NbSiC2 [P3m1], neutral C vacancy (site 4 of 6), 48-atom cell, from the pure elements / LDA (remark: doubtful: it includes the strain energy of another functional's geometry) / formation energy E_f 0.3 eV
Se8 Sn3 Zr1, isolated sheet / PBEsol / ionization potential (IP) 6.0 eV
Al6As3SbP2 [Cm], (010) surface, 12.1 Å film / PBEsol / electron affinity χ 4.5 eV
monoclinic As3 F3 Y4 [P2/m], O on the F site (2-fold site), 16.7% O / PBEsol (remark: doubtful) / net magnetic moment of the simulation cell (spin only) 0.000 μB / maximum spin magnetic moment on a single atom 0.000 μB
monoclinic Al1 As2 In3 P2 [Cm] / PBEsol / mean atomic volume 25 Å³/atom
orthorhombic Al2 Ni1 Pt1 (100) [Pmn2₁], 8.3 Å film / PBE / surface energy γ 1.6 J/m²
hexagonal ordered Mg₀.₅Zn₀.₅Se (10-10) [P6₃mc], 10.8 Å film / PBE / electron affinity χ 4.0 eV
monoclinic Ga1 In1 Se1 Te1 (100) [C2], 12.7 Å film / HSE06@PBE / ionization potential (IP) 5.4 eV
cubic Cd1 In4 O8 Zn1 [F-43m], neutral O self-interstitial, 28-atom cell / HSE06@PBE (remark: doubtful) / calculated widest band gap in the vicinity of the Fermi level 1.986 eV
monoclinic Co1 Ru1 Si2 (100) [P2₁], 4.6 Å film / LDA / DOS within ~0.2 eV of E_F 0.999 states/eV per atom / maximum spin magnetic moment on a single atom 0.000 μB
orthorhombic Cd2 S2 Se1 Zn1 (100) [Imm2], 6.1 Å film / GLLB-SC / calculated minimum direct band gap 3.362 eV
alpha-cristobalite silicon(IV) oxide, neutral Si vacancy, 24-atom cell / PBE0@PBE / calculated widest band gap in the vicinity of the Fermi level 3.710 eV / calculated HOMO-LUMO energy gap ΔE_HL 2.900 eV / net magnetic moment of the simulation cell (spin only) 4 μB / maximum spin magnetic moment on a single atom 0.566 μB; vs experiment: undoped SiO2 (amorphous, fused silica): band gap = 9.0 eV (298 K)
cubic Li1 Lu2 Pt1 (110) [Fm-3m], 4.8 Å film / r2SCAN / surface energy γ 1.1 J/m²
cubic ordered Al₀.₂₅In₀.₇₅Sb [P-43m] / rSCAN (remark: doubtful: it includes the strain energy of another functional's geometry) / formation enthalpy -0.3 eV/atom
ferroelectric orthorhombic hafnium(IV) oxide (100), 5.2 Å film / PBEsol / average nearest-neighbor distance ⟨d_NN⟩ 1.986 Å / extent of the slab's atomic coordinates along the surface normal 4.475 Å / minimum distance between any two atoms 1.980 Å
trigonal Pd3 Pt1 Se4 Te4 [P3m1], S on the Se site (site 2 of 4), 1 in 12 / PBE / DOS within ~0.4 eV of E_F 0.410 states/eV per atom
trigonal S4 Sn3 Te2 [P3m1] / PBE+D3 / DOS within ~0.4 eV of E_F 0.326 states/eV per atom
triclinic Ge3 Si5 Sn6 [P1], neutral Si vacancy (next to 1 Ge and 3 Si), 28-atom cell / r2SCAN / DOS within ~0.4 eV of E_F 0.225 states/eV per atom
monoclinic ordered Mg₀.₈Zn₀.₂O (100) [C2/m], 12.9 Å film / rigid-ion Morse (force field) / surface energy γ 2.9 J/m²
Ga5As2Sb3 [R3m], (11-20) surface, 6.4 Å film / PBEsol / electron affinity χ 4.5 eV
monoclinic Al1 In2 P3 (010) [Cc], 3.5 Å film / r²SCAN+D3(BJ) (remark: doubtful: it includes the strain energy of another functional's geometry) / surface energy γ 0.7 J/m²
monoclinic Cd1 Mg1 O3 Zn1 [P2₁/m] / PBEsol (remark: without LO-TO splitting) / highest Γ-point phonon frequency 529 1/cm
orthorhombic Ge1 O6 Si2 [C222] / MACE-MPA-0 (machine-learned potential) / mean atomic volume 15 Å³/atom
monoclinic Al3 B1 P4 (010) [Cm], 3.7 Å film / PBE / ionization potential (IP) 5.7 eV
HfZrN2 [P-6m2], neutral N interstitial, 36-atom cell / PBE / DOS within ~0.4 eV of E_F 0.231 states/eV per atom
GaF3 [R-3c], neutral Cu interstitial, 32-atom cell / PBE (remark: doubtful) / net magnetic moment of the simulation cell (spin only) 0.291 μB / maximum spin magnetic moment on a single atom 0.007 μB
monoclinic ordered NbAs₀.₂₅P₀.₇₅ [Cc], Se on the P site (site 2 of 3), 1 in 12 / PBE / cell parameter a 9.580 Å / unit-cell parameter b 9.580 Å / lattice constant c 6.242 Å / ⟨d_NN⟩ (dopant site, 6-fold coordination) 2.620 Å / relative change in volume per atom 0.636 %
monoclinic Mo4 S5 Se1 Te2 [Cm] / r²SCAN+D3(BJ) / average spacing between adjacent layers 6.560 Å
tetragonal Al4 Cu1 Ir1 (100) [I422], 9.0 Å film / r2SCAN (remark: doubtful: it includes the strain energy of another functional's geometry) / surface energy γ 1.6 J/m²
hexagonal lanthanum oxysulphide (11-20), 10.2 Å film / PBE0@PBE / ionization potential (IP) 5.3 eV
monoclinic C7 Ge2 Si3 [Cm] / r2SCAN / formation enthalpy 0.6 eV/atom
tetragonal Bi2 Si1 Zn1 [I-42d] / PBE+D3(BJ) / DOS within ~0.4 eV of E_F 0.096 states/eV per atom